Simulation summary

Formula  System  Functional  Remark  Result
hydroxylated wz-ZnO(0001) (5.6 μ-OH nm⁻²)  Cl atom (in Cl2HSi; bonded to Si; Cl-Si 2.11 Å) of reacted SiHCl3 (split into Cl2HSi (on O) and Cl (on Zn)), adsorbed at an areal density of 0.92/nm²  r2SCAN on r2SCAN+rVV10 geometries  the slab has an unscreened polarization field; other products may be lower  Bader atomic charge q(Cl) in the electronic ground state -0.77 e; QTAIM charge of Cl in the presence of the core hole, including the hole's charge -0.02 e; adsorbate's uptake of Bader electrons in response to core ionisation (overstates the charge transfer) 0.16
clean W(110)  Cl atom (bonded to Zr, and to W of the surface; one of 3 alike) of intact adsorbed ZrCl4, adsorbed at an areal density of 0.88/nm²  r2SCAN on r2SCAN+rVV10 geometries  partly dissociated, with a bond stretched by over 18%  Bader atomic charge q(Cl) in the electronic ground state -0.67 e; QTAIM charge of Cl in the presence of the core hole, including the hole's charge -0.08 e; adsorbate's uptake of Bader electrons in response to core ionisation (overstates the charge transfer) 0.63; full span of initial-state Cl 2p3/2 XPS shifts within the set of like atoms (highest − lowest) 0.22 eV